Calculated properties

ordered Sc0.5Al0.5N [#115], at a pressure of 4 GPa
functional: DFT-r2SCAN
V/N: 12 Å³/atom

FeCuN [P4/nmm], at 4 GPa
functional: DFT-r2SCAN
ΔV/V: -2.467 %

Al2NP [Pmc21]
functional: DFT-r2SCAN
calculated energy band gap: 1.0 eV

Ga5P4Sb [Cm]
functional: GFN1-xTB (tight binding)
Hill-averaged shear modulus GH: 35.03 GPa
Hill-averaged Young's modulus: 89.34 GPa
Γ-point frequency of the computational cell's topmost phonon branch: 334.5 cm^-1
Hill-averaged Poisson ratio: 0.275
Vickers hardness (empirical model): 5.289 GPa
speed of sound (longitudinal, polycrystalline): 5.196 km/s

CsGeSbBr6 [#149]
functional: DFT-PBEsol
C33: 11.71 GPa
C44: 4.98 GPa
Hill-averaged Poisson ratio: 0.360
speed of sound (longitudinal, polycrystalline): 2.122 km/s
aggregate shear-wave velocity VS: 0.991 km/s
elastic Debye temperature θD: 97.23 K

CaZrNb2B8 [Immm]
functional: PET-OMat-S (machine-learned potential)
softest optical mode frequency at q = 0 (negative if unstable): 196.6 cm^-1

TiSi [P4/mmm], on the lattice of TiAl
functional: DFT-HSE06
mean Fermi velocity ⟨vF⟩: 5.641 10⁵ m/s

titanium ditelluride [#186], +1.5% (0001) biaxial strain
functional: r2SCAN+D3(BJ)
lattice strain perpendicular to the (0001) planes: -1.255 %

FeC2N2SeS [#8]
functional: optB86b-vdW
remark: not the ground state; doubtful: it includes the strain energy of another functional's geometry
formation energy from the elements: 0.2 eV atom⁻¹

Li2NaInCl6 [#146], -0.8% (10-10) biaxial strain
functional: evGW@r2SCAN
calculated energy band gap: 7.3 eV

Fr2ZnCdI6 [P-3m1]
functional: DFT-r2SCAN
effective mass of electrons: 0.71 m0

LaH2I [#164], under +5.4% shear between [11-20] and [0001]
functional: DFT (LDA)
ΔE vs. the undeformed cell: 1.440 meV per atom
shearing stress: 0.406 GPa

Sc8S5O7 [#5]
functional: DFT-r2SCAN
effective mass of electrons: 0.97 m0

RuPd5 [#189], +1.5% uniaxial strain parallel to [11-20]
functional: DFT-r2SCAN
softest optical mode frequency at q = 0 (negative if unstable): 90.62 cm^-1

ordered Hg0.5Zn0.5Se0.75Te0.25 [#8], -1.2% (001) biaxial strain
functional: Stillinger-Weber (force field)
V/N: 26 Å³/atom

AuCuSb2 [#38]
functional: DFT-r2SCAN
calculated energy band gap: 0.0 eV